clean InP(110) surface, surface In atom (bonded to 3 P, and to F of the adsorbate; 0.3 Å below the adsorbate-free surface's top heavy atom) beside reacted ClF3 (split into Cl (on In and P), 2 × F (on In) and F (on P)), adsorbate coverage of 0.68 per nm²
functional: HSE06 ΔSCF on r²SCAN+rVV10 geometries
remark: its lab check passed, but had no case like this; other products may be lower
In 3d5/2 BE shift from the substrate signal: 0.18 eV

adsorbate-free In$_{2}$O$_{3}$(111) in the bixbyite structure, surface In atom (bonded to 5 O, and to N of the adsorbate; 1.2 Å below the adsorbate-free surface's top heavy atom) beside intact adsorbed pyridine, adsorbate coverage of 0.56 per nm²
functional: PBEsol ΔSCF on r²SCAN+rVV10 geometries
In 3d5/2 BE shift from the substrate signal: 0.21 eV